D03 WTa3, (110) surface, 9.2 Å film
functional: PBEsol
work function: 4.82 eV

NbCu2 (P6/mmm), (10-10) surface, 11.0 Å film
functional: HSE06
work function: 5.08 eV

TiV2Ir (Ama2), (110) surface, 5.9 Å film
functional: HSE06
work function: 4.00 eV

Co4Fe (I4/m), (101) surface, 7.6 Å film
functional: r²SCAN+rVV10
work function: 4.39 eV

Al4PtRh3 (P4/mmm), (110) surface, 6.2 Å film
functional: PBEsol
work function: 4.90 eV

LuB12 (Fm-3m), (001) surface, 7.4 Å film
functional: PBEsol
work function: 5.30 eV
measured: LuB12 (phase not stated): work function = 4.3 eV (compact sample, effective value at 1900 K, thermionic emission)

TaHf2VC4 (R-3m), (11-20) surface, 4.7 Å film
functional: HSE06
work function: 3.94 eV

Al2Ru3W (P4/mmm), (110) surface, 8.5 Å film
functional: r²SCAN+SOC
work function: 4.89 eV

In4PdLa (Cmcm), (110) surface, 8.8 Å film
functional: HISS
work function: 3.65 eV

ZnRh4Sc3 (R-3m), (10-10) surface, 6.4 Å film
functional: HSE06
work function: 3.73 eV

Sn2Zn2Sr (P21/m), (100) surface, 4.7 Å film
functional: r²SCAN+rVV10
work function: 3.84 eV

ZnAgPdCa (R3m), (11-20) surface, 6.6 Å film
functional: PBEsol
work function: 3.97 eV